First-principles data

- ZnSe(110) [F-43m] on top of GdTaO₄(001) [P2/c]: r²SCAN+rVV10 W_sep 0.568 J/m2, shortest nearest-neighbor distance across the interface 1.96 Å, interfacial dipole 0.523 eV